Calculated properties

Calculations on interstitial O at the (112)[1-10] symmetric tilt grain boundary in θ-CuAl2 (1.21 solute atoms per nm²) with DFT (PBEsol) (remark: not checked against measurements; may include another fault beside the boundary; a lower structure may exist) yield an E_seg at the most stable site vs. the same site type in bulk CuAl2 (negative if bound) of -0.15 eV.